Calculated properties

Calculations on Ag2IrMg6 (P-3m1) with BEEF-vdW yield a volume of 19 Å³ per atom.

Calculations on ZnHg3PbTe5 (R3m) with PBE0 yield a volume of 36 Å³ per atom.

With LDA, we obtain for Zn6S3Se2Te (P3m1) ((0001)-plane biaxial strain: +1.5%) a volume of 22 Å³ per atom.

With PBEsol+U, we obtain for AgMnCdAlO4 (I-4) a volume of 14 Å³ per atom.